Computed values

Task: estimate the r²SCAN with spin–orbit coupling result for ZrW2O8 (P-3m1).
Answer: spin splitting of the valence band 0.00 meV, valence-band linear Rashba/Dresselhaus spin-splitting coefficient 0.00 eV Å, SOC-induced conduction-band spin splitting 0.00 meV and conduction band spin splitting parameter αc 0.00 eV Å

Q: What does r²SCAN with spin–orbit coupling give for Zn(NO3)2 (R-3)?
A: The spin splitting of the valence band is 0.00 meV, the valence-band linear Rashba/Dresselhaus spin-splitting coefficient is 0.00 eV Å, the SOC-induced conduction-band spin splitting is 0.00 meV and the conduction band spin splitting parameter αc is 0.00 eV Å.

Task: estimate the r²SCAN with spin–orbit coupling result for Rb3KCe2Se6 (C2/m).
Answer: spin splitting of the valence band 0.00 meV, valence-band linear Rashba/Dresselhaus spin-splitting coefficient 0.00 eV Å, SOC-induced conduction-band spin splitting 0.00 meV and conduction band spin splitting parameter αc 0.00 eV Å

Q: What does r²SCAN with spin–orbit coupling give for C10H8CdClN3O2 (P-1)?
A: The spin splitting of the valence band is 0.00 meV, the valence-band linear Rashba/Dresselhaus spin-splitting coefficient is 0.00 eV Å, the SOC-induced conduction-band spin splitting is 0.00 meV and the conduction band spin splitting parameter αc is 0.00 eV Å.